First-principles data

[DFT (PBEsol)] NdNi4Cu (space group Cmmm, no. 65), +1.5% biaxial strain in the (001) plane (remark: doubtful: the cells may be in different spin or electronic states, so their differences needn't come from the stated change): shortest Nd–neighbor distance in the first coordination shell = 2.793 Å